Computed values

At the r2SCAN+rVV10 level, a nanosheet of Pt2MnSe6 (C2/m) (2-layer slab) shows a cleaving energy of 0.34 J/m².

According to r2SCAN0, tetragonal double perovskite AuAgCs2Cl6 (remark: doubtful) has a calculated largest energy gap near the Fermi level of 2.302 eV.

According to BLYP, a (101)-oriented slab of ScY3Mg2 (~14 Å thick ({301} of the parent tetragonal lattice), outermost Mg replaced by In) has a calculated band-gap energy of 0.00 eV.

According to r2SCAN meta-GGA, a (11-20) slab of Ga2NbZr3C2 (P3m1) (4.9 Å slab) has a calculated band-gap energy of 0.00 eV.

According to r2SCAN meta-GGA, a (101) slab of Al5Rh4Ru (P4/mmm) (8.7 Å slab) has a mean nearest-neighbour (NN) spacing of 2.472 Å, a film thickness t from the outermost nuclear positions of 7.950 Å and a minimum nearest-neighbour distance of 2.419 Å.

At the HSE03 level, a neutral B interstitial in ZrTaC2 (R-3m) (32-atom cell) shows a DOS near E_F (about ±0.4 eV) of 0.236 states/eV per atom.

At the MS-B86bl level, a nanosheet of PtHfS4 (C2/m) (1L nanosheet) (remark: doubtful: it includes the strain energy of another functional's geometry) shows an enthalpy of formation of -0.91 eV/atom.

According to optPBE-vdW, a (100)-oriented slab of In3MgBa (≈7 Å thick, In → Tl substitution at the outermost In sites) has a DOS near E_F (about ±0.2 eV) of 0.758 states/eV per atom.